free-standing ZrO₂ slab (parent phase: polar orthorhombic Pca21, orientation: (011), cation layers: 8), polarization along c, HCl adsorbed on both sides, 1 per side per 38 Å² surface cell
functional: r2SCAN+rVV10
remark: not checked against measurements; it may have no barrier to the lower form; only metastable
mean bond length of Cl bound to 1 cation (at the polarization's positive face): 2.44 Å
mean Bader charge of Cl bound to 1 cation (at the polarization's positive face): -0.69 e
avg. O bond length (O CN = 3, positive polar face): 2.11 Å
average Bader charge of O_3c on the P+ surface: -1.30 e
mean bond distance to the cations for 2-coordinate OH on the positively polarised face: 2.21 Å
mean atoms-in-molecules (AIM) charge of OH shared by 2 cations on the positively poled face: -0.72 e